PdPt2Sb2 in R-3m, +2% uniaxial strain along [11-20]; r²SCAN; lattice constant c: 21.23 Å; density: 12.29 g/cm³; mean distance to the nearest neighbour: 2.655 Å; shortest distance from Sb to its first shell of neighbours: 2.623 Å; longest distance from Sb to its first shell of neighbours: 2.825 Å; mean transverse strain: -0.834 %
Co4Ga3Sn in P4/mmm, no. 123, -0.75% uniaxial strain along [100]; r²SCAN; lattice constant c: 12.14 Å; density: 9.489 g/cm³; mean distance to the nearest neighbour: 2.495 Å; shortest distance from Sn to its first shell of neighbours: 2.689 Å; longest distance from Sn to its first shell of neighbours: 3.205 Å; mean transverse strain: 0.231 %
MoCuAl2 in P4/mmm, no. 123, +2.4% biaxial strain in the (100) plane; r²SCAN; lattice constant c: 3.590 Å; density: 6.277 g/cm³; mean distance to the nearest neighbour: 2.634 Å; shortest distance from Mo to its first shell of neighbours: 2.634 Å; longest distance from Mo to its first shell of neighbours: 2.807 Å; strain normal to the (100) plane: -3.181 %
Ti3Pd5 in P4/mmm, no. 123, +1.2% uniaxial strain along [100]; r²SCAN; lattice constant c: 11.44 Å; density: 9.124 g/cm³; mean distance to the nearest neighbour: 2.661 Å; shortest distance from Pd to its first shell of neighbours: 2.610 Å; longest distance from Pd to its first shell of neighbours: 3.314 Å; mean transverse strain: -0.532 % [experiment: unstrained Ti3Pd5 (tetragonal tP8, P4/mmm): a = 3.263, c = 11.436 Å]